{"formula": "P21/c HfO2 with 6.25% of the cations replaced by La and 6.25% by Nb", "case": "clamped to the polar phase's (001) plane at -2% biaxial strain, in its own lowest orientation, one quasi-random Hf28La2Nb2O64 cell", "xc": "r2SCAN+rVV10", "remark": "not checked against measurements", "energy relative to the polar o-phase (Pca2_1) film [meV per formula unit]": -12.6}
{"formula": "polar orthorhombic ZrO2 (space group 29) with cation-site Sr at 6.25% and compensating O vacancies on 3.12% of the O sublattice", "case": "clamped to the polar phase's (001) plane at +2% biaxial strain, in its own lowest orientation, one quasi-random Zr30Sr2O62 cell", "xc": "DFT (PBEsol)", "remark": "not checked against measurements", "energy relative to the polar o-phase (Pca2_1) film [meV per formula unit]": -16.7}
{"formula": "Hf0.5Zr0.5O2 (Pca2₁) doped with Ce at 12.5% of the cation sublattice", "case": "clamped to the polar phase's (001) plane at 0% biaxial strain, in its own lowest orientation, one quasi-random Hf14Zr14Ce4O64 cell", "xc": "DFT (PBEsol)", "remark": "not checked against measurements", "energy relative to the polar o-phase (Pca2_1) film [meV per formula unit]": 0.0}
{"formula": "HfO2 in the tetragonal P42/nmc structure with Ba replacing 6.25% of the cations, charge-balanced by vacancies on 3.12% of the O sites", "case": "clamped to the polar phase's (001) plane at +2% biaxial strain, in its own lowest orientation, one quasi-random Hf30Ba2O62 cell", "xc": "HSE06 on r2SCAN+rVV10 geometries", "remark": "the same calculation in r2SCAN+rVV10 missed its lab check; the tetragonal cell is distorted, and is tetragonal only on average", "energy relative to the polar o-phase (Pca2_1) film [meV per formula unit]": 3.7}
{"formula": "polar orthorhombic HfO2 (space group 29) with cation-site Gd at 6.25% and compensating O vacancies on 1.56% of the O sublattice", "case": "clamped to the polar phase's (111) plane at -1% biaxial strain, in its own lowest orientation, one quasi-random Hf30Gd2O63 cell", "xc": "DFT (PBEsol)", "remark": "not checked against measurements", "energy relative to the polar o-phase (Pca2_1) film [meV per formula unit]": 0.0}
{"formula": "Ca-doped monoclinic HfO2 (P21/c) with Ca on 6.25% of cation sites and charge-compensating vacancies on 3.12% of O sites", "case": "clamped to the polar phase's (111) plane at +2% biaxial strain, in its own lowest orientation, one quasi-random Hf30Ca2O62 cell", "xc": "DFT (PBEsol)", "remark": "not checked against measurements", "energy relative to the polar o-phase (Pca2_1) film [meV per formula unit]": -4.2}
{"formula": "polar orthorhombic (Pca21) HfO2 with Sc on 12.5% of the cation sites and compensating vacancies on 3.12% of the O sites", "case": "clamped to the polar phase's (001) plane at -2% biaxial strain, in its own lowest orientation, one quasi-random Hf28Sc4O62 cell", "xc": "HSE06 on r2SCAN+rVV10 geometries", "remark": "not checked against measurements", "energy relative to the polar o-phase (Pca2_1) film [meV per formula unit]": -32.5}
{"formula": "Hf0.5Zr0.5O2 in the tetragonal P42/nmc structure with Sr replacing 3.12% of the cations, charge-balanced by vacancies on 1.56% of the O sites", "case": "clamped to the polar phase's (111) plane at 0% biaxial strain, in its own lowest orientation, one quasi-random Zr16Hf15SrO63 cell", "xc": "r2SCAN+rVV10", "remark": "this method missed its lab check", "energy relative to the polar o-phase (Pca2_1) film [meV per formula unit]": 39.0}
{"formula": "monoclinic (P21/c) Hf0.5Zr0.5O2 with Mg on 6.25% of the cation sites and compensating vacancies on 3.12% of the O sites", "case": "clamped to the polar phase's (001) plane at 0% biaxial strain, in its own lowest orientation, one quasi-random Hf15Zr15Mg2O62 cell", "xc": "HSE06 on r2SCAN+rVV10 geometries", "remark": "not checked against measurements", "energy relative to the polar o-phase (Pca2_1) film [meV per formula unit]": -55.5}
{"formula": "monoclinic P21/c Hf0.5Zr0.5O2 with uncompensated V_O on 1.56% of the O sites", "case": "clamped to the polar phase's (111) plane at +2% biaxial strain, in its own lowest orientation, one quasi-random Hf16Zr16O63 cell", "xc": "r2SCAN+rVV10", "remark": "not checked against measurements", "energy relative to the polar o-phase (Pca2_1) film [meV per formula unit]": -14.5}
{"formula": "antipolar Pbca phase of HfO2 with 12.5% Ce substitution on the cation sublattice", "case": "clamped to the polar phase's (001) plane at 0% biaxial strain, in its own lowest orientation, one quasi-random Hf28Ce4O64 cell", "xc": "DFT (PBEsol)", "remark": "not checked against measurements", "energy relative to the polar o-phase (Pca2_1) film [meV per formula unit]": -5.3}
{"formula": "tetragonal (P42/nmc) ZrO2 with uncompensated vacancies on 3.12% of the O sites", "case": "clamped to the polar phase's (001) plane at 0% biaxial strain, in its own lowest orientation, Zr32O62 cell", "xc": "DFT-LDA", "remark": "the same calculation in r2SCAN+rVV10 missed its lab check", "energy relative to the polar o-phase (Pca2_1) film [meV per formula unit]": 17.9}